Calculated properties

We ran DFT (r2SCAN) on the (0001) surface of Ta6Au5C4 (space group P-3m1) and found that its non-dissociative H2O adsorption energy with the r2SCAN functional is -0.29 eV.

We ran r2SCAN+rVV10 on monoclinic CuHgZnAlTe4 (space group Pc) and found that its mass per unit volume is 6.20 g cm⁻³, its energy relative to competing phases is 4 meV per atom and its cohesive energy (E_coh) is 2.91 eV/atom.

When tetragonal niobium arsenide (NbAs) (space group P4/nmm) is calculated with DFT (r2SCAN), the ΔH_f is -0.62 eV/atom.

When orthorhombic Li3Ta8Ir8Al3Sn5 (space group Pmm2) is calculated with DD-RSH-CAM with spin-orbit coupling, the theoretical bandgap is 0.98 eV.

When LaLuSb (space group I4/mmm) is calculated with DFT (r2SCAN), the ΔH_f is -0.97 eV/atom.

We ran DFT (r2SCAN) on orthorhombic MgZn4Se5 (space group Imm2) and found that its G is 27 GPa and its Young's modulus E is 71 GPa.

We ran DFT (r2SCAN) on Sc2TiFe5Co (space group P-3m1) and found that its mean formation energy of a set of vacancies is 2.63 eV.

We ran rev-vdW-DF2 on monoclinic Hg3Ti5Br10 (space group Cm) and found that its ΔH_f is -0.94 eV/atom.

When monoclinic CsTiNb2W8Si22N44 (space group Pm) is calculated with DFT (r2SCAN), the mean atomic volume is 13.5 Å³/atom.

When triclinic Gd16CoSi7O40 (space group P1) is calculated with DFT (r2SCAN), the mean atomic volume is 13.1 Å³/atom.

When the (10-10) surface of BaF2 (space group P-62m) is calculated with DFT (r2SCAN), the specific surface energy is 0.58 J m⁻². Experiment gives BaF2 (Fm-3m) a surface energy of 0.28 J/m² (experimental).

When a cubic WCo6Ge(110) slab (space group Fm-3m) is calculated with DFT (r2SCAN), the specific surface energy is 2.35 J m⁻².

We ran DFT (r2SCAN) on hexagonal lanthanum oxynitrate (LaO(NO3)) (space group P-62c) and found that its mass per unit volume is 4.64 g cm⁻³, its energy relative to competing phases is 28 meV per atom and its cohesive energy (E_coh) is 5.15 eV/atom.

We ran G0W0@r2SCAN (with r2SCAN's spin-orbit coupling added) on cubic strontium aluminum niobate (Sr2AlNbO6) (space group Fm-3m) and found that its theoretical minimum direct band gap (G0W0+SOC) is 5.07 eV and its theoretical E_g,dir − E_g (G0W0+SOC) is 0.00 eV.

We ran DFT (r2SCAN) on trigonal Au3Ti6N4 (space group P3m1) and found that its mass per unit volume is 9.53 g cm⁻³, its energy relative to competing phases is 105 meV per atom, its cohesive energy (E_coh) is 5.72 eV/atom and its N(E_F) is 0.53 per eV per atom.

We ran r2SCAN+rVV10 on HfSnO4 (space group Pnc2) and found that its G is 80 GPa and its Young's modulus E is 212 GPa.